crystal; system; method; remark; nuclear quadrupole coupling constant C_Q of ¹⁷O [MHz]
melt-quenched amorphous InGaZnO4 (quench rate 270 K/ps); O atom (bonded to 1 In, 1 Ga and 2 Zn at 1.90 to 2.18 Å), quenched, defect-free, sample ID 4; LAK on r²SCAN geometries; "such values missed their lab check; a learned potential made the glass"; -3.28